DFT results

Within PBEsol + non-self-consistent spin-orbit coupling on rescaled r2SCAN geometries, a free-standing 0.46 nm thick (111) film of wolfram (No. 229) (5 atomic layers, 300 K, current along [1-21]) (remark: not checked against measurements; very sensitive to the Fermi level) is found to have a ballistic conductance per width of 1.32 G₀/nm, a ballistic conductance per cross-sectional area of 0.225 ×10¹⁵ S/m², a ratio to the bulk's ballistic conductance per area of 0.263 and a ratio to the bulk's conductivity (at the same constant relaxation time) of 0.0704.

A free-standing 3 nm thick (110) film of iridium (No. 225) (22 atomic layers, 300 K, current along [001]) was studied in RPBE on rescaled r2SCAN geometries (remark: not checked against measurements), where its ballistic conductance per width (Fermi level shifted by -0.2 eV) equals 46.5 G₀/nm, its ballistic conductance per width (Fermi level shifted by -0.1 eV) equals 49.4 G₀/nm, its ballistic conductance per width (Fermi level shifted by +0.1 eV) equals 51.6 G₀/nm and its ballistic conductance per width (Fermi level shifted by +0.2 eV) equals 53.3 G₀/nm.

A free-standing 1.75 nm thick (0001) film of MoP (P-6m2) (11 atomic layers, both faces Mo-terminated, 300 K, current along [11-20]) was studied in r²SCAN (remark: not checked against measurements), where its ballistic conductance per width (Fermi level shifted by -0.2 eV) equals 14.2 G₀/nm, its ballistic conductance per width (Fermi level shifted by -0.1 eV) equals 12.7 G₀/nm, its ballistic conductance per width (Fermi level shifted by +0.1 eV) equals 11.6 G₀/nm and its ballistic conductance per width (Fermi level shifted by +0.2 eV) equals 12.1 G₀/nm.

Within PBEsol + non-self-consistent spin-orbit coupling, a free-standing 1.13 nm thick (111) film of platinum (No. 225) (5 atomic layers, 300 K, current along [1-21]) (remark: not checked against measurements) is found to have a ballistic conductance per width of 22.2 G₀/nm, a ballistic conductance per cross-sectional area of 1.52 ×10¹⁵ S/m², a ratio to the bulk's ballistic conductance per area of 0.856 and a ratio to the bulk's conductivity (at the same constant relaxation time) of 0.725.

A free-standing 1.71 nm thick (0001) film of elemental ruthenium (No. 194) (8 atomic layers, with 7.9 H atoms/nm² adsorbed in an ordered layer on the top face, 300 K, current along [11-20]) was studied in PBEsol on rescaled r2SCAN geometries (remark: not checked against measurements), where its ballistic conductance per width (Fermi level shifted by -0.2 eV) equals 30.0 G₀/nm, its ballistic conductance per width (Fermi level shifted by -0.1 eV) equals 30.3 G₀/nm, its ballistic conductance per width (Fermi level shifted by +0.1 eV) equals 30.9 G₀/nm and its ballistic conductance per width (Fermi level shifted by +0.2 eV) equals 33.2 G₀/nm.

Within RPBE on rescaled r2SCAN geometries, a free-standing 1.28 nm thick (0001) film of tungsten monocarbide (No. 187) (9 atomic layers, both faces W-terminated, 300 K, current along [1-100]) (remark: not checked against measurements) is found to have a ballistic conductance per width of 6.65 G₀/nm, a ballistic conductance per cross-sectional area of 0.401 ×10¹⁵ S/m², a ratio to the bulk's ballistic conductance per area of 1.46 and a ratio to the bulk's conductivity (at the same constant relaxation time) of 1.48.

Within RPBE on rescaled r2SCAN geometries, a free-standing 0.72 nm thick (0001) film of tantalum(III) nitride (No. 187) (5 atomic layers, both faces Ta-terminated, with 6.7 Cl atoms/nm² adsorbed in an ordered layer on the top face, 300 K, current along [11-20]) (remark: not checked against measurements; a slightly lower magnetic state may exist; the adsorbed atoms are so close that they probably repel and overlap) is found to have a ballistic conductance per width (Fermi level shifted by -0.2 eV) of 6.72 G₀/nm, a ballistic conductance per width (Fermi level shifted by -0.1 eV) of 5.78 G₀/nm, a ballistic conductance per width (Fermi level shifted by +0.1 eV) of 3.46 G₀/nm and a ballistic conductance per width (Fermi level shifted by +0.2 eV) of 2.62 G₀/nm.

Within PBEsol + non-self-consistent spin-orbit coupling on rescaled r2SCAN geometries, a free-standing 0.44 nm thick (0001) film of TaSi2 (P6222) (2 atomic layers, 300 K, current along [10-10]) (remark: not checked against measurements) is found to have a ballistic conductance per width of 4.24 G₀/nm, a ballistic conductance per cross-sectional area of 0.754 ×10¹⁵ S/m², a ratio to the bulk's ballistic conductance per area of 2.10 and a ratio to the bulk's conductivity (at the same constant relaxation time) of 2.52.

A free-standing 0.18 nm thick (100) film of copper (No. 225) (1 atomic layer, 300 K, current along [011]) was studied in RPBE on rescaled r2SCAN geometries (remark: not checked against measurements), where its ballistic conductance per width (Fermi level shifted by -0.2 eV) equals 3.02 G₀/nm, its ballistic conductance per width (Fermi level shifted by -0.1 eV) equals 3.06 G₀/nm, its ballistic conductance per width (Fermi level shifted by +0.1 eV) equals 3.15 G₀/nm and its ballistic conductance per width (Fermi level shifted by +0.2 eV) equals 3.20 G₀/nm.

Within PBEsol on rescaled r2SCAN geometries, a free-standing 0.82 nm thick (110) film of RuSi (Pm-3m) (4 atomic layers, 300 K, current along [001]) (remark: not checked against measurements) is found to have a ballistic conductance per width (Fermi level shifted by -0.2 eV) of 8.28 G₀/nm, a ballistic conductance per width (Fermi level shifted by -0.1 eV) of 8.55 G₀/nm, a ballistic conductance per width (Fermi level shifted by +0.1 eV) of 8.57 G₀/nm and a ballistic conductance per width (Fermi level shifted by +0.2 eV) of 8.40 G₀/nm.

Within PBEsol + non-self-consistent spin-orbit coupling on rescaled r2SCAN geometries, a free-standing 1.08 nm thick (010) film of PtSi (Pnma) (6 atomic layers, 300 K, current along [100]) (remark: not checked against measurements) is found to have a ballistic conductance per width of 5.67 G₀/nm, a ballistic conductance per cross-sectional area of 0.407 ×10¹⁵ S/m², a ratio to the bulk's ballistic conductance per area of 0.903 and a ratio to the bulk's conductivity (at the same constant relaxation time) of 0.528.

A free-standing 4.99 nm thick (110) film of cobalt monoaluminide (No. 221) (25 atomic layers, 300 K, current along [001]) was studied in r2SCAN on rescaled PBEsol geometries (remark: not checked against measurements), where its ballistic conductance per width equals 28.2 G₀/nm, its ballistic conductance per cross-sectional area equals 0.438 ×10¹⁵ S/m², its ratio to the bulk's ballistic conductance per area equals 1.05 and its ratio to the bulk's conductivity (at the same constant relaxation time) equals 0.856.